Q: What does r2SCAN give for Y4GeS3 (#166)?
A: The C11 is 150 GPa, the C12 is 47.3 GPa, the C13 is 57.5 GPa, the C33 is 137 GPa, the C44 is 70.2 GPa and the C14 is -21.3 GPa.

Task: estimate the r2SCAN+rVV10 result for C28H26CuN4O6 (#2).
Answer: occupation n_2p per N atom 3.5, barycentre of the filled part of the N 2p band referenced to the valence band edge E_v -5.58 eV, occupation n_1s per H atom 0.7, barycentre of the filled part of the H 1s band referenced to the valence band edge E_v -6.11 eV, occupation n_3d per Cu atom 9.3 and barycentre of the filled part of the Cu 3d band referenced to the valence band edge E_v -2.34 eV

Task: estimate the r2SCAN+SOC result for NaCaInBr6 (#163).
Answer: spin splitting ΔE_VB 0.00 meV, coefficient α of the SOC-induced valence-band spin splitting 0.00 eV Å, energy separation of the spin-split conduction bands 0.00 meV and conduction band spin splitting parameter α_c 0.00 eV Å

Task: estimate the r2SCAN result for YRh4Zn3 (#123).
Answer: Fermi-level density of states 0.45 per eV per atom